compound; symmetry; system; theory; result
Ag8Ru8O27 (silver ruthenium oxide); P-1; -; r²SCAN; bulk modulus 69 GPa
Ni2B (dinickel boride); I4/mcm; (211)-oriented surface, slab: large; r²SCAN; "adsorption energy of H by r2SCAN -0.68 eV; adsorption energy of Cl by r2SCAN -1.36 eV; adsorption energy of H less that of Cl by r2SCAN 0.68 eV"
NaTi3Ru3AlTe; I-4m2; -; r²SCAN; bulk modulus 90 GPa
V3Cu4; I4/mmm; -; r²SCAN; volume 12.5 Å³/atom
CeBiHf10O24 (cerium bismuth hafnium oxide); P1; -; r²SCAN; magnetic moment 0.00 μB/atom
Gd-Ir compound Gd3Ir; Pnma; -; r²SCAN; formation energy -0.54 eV/atom
YOBr (yttrium oxybromide); P4/nmm; -; r2SCAN+U, at the ground state's structure; estimated depth of Ce³⁺'s 5d level below the conduction band 0.97 eV
Nb5Ge3C; P63/mcm; (10-10) surface; r2SCAN+rVV10; adsorption energy of CO by the try's functional -2.30 eV
Ba-Sr-Pt compound BaSrPt; R-3m; -; rev-vdW-DF2, with faces that a learned potential relaxed and DFT didn't; formation energy of a 5 nm particle, from slabs that a learned potential relaxed and DFT didn't -0.513 eV per atom
W3TeS5; P321; -; r2SCAN+rVV10; "density 7.87 g/cm³; energy above competing phases 26 meV/atom; cohesive energy 5.52 eV/atom"
Cu3Ge2Nb2O12; P-1; (001)-oriented surface; r2SCAN+U; ionization potential 7.32 eV
BaAgAl4Si2 (barium silver aluminum silicide); R-3m; -; r²SCAN; "energy above competing phases 23 meV/atom; states at Fermi level 0.19 per eV per atom"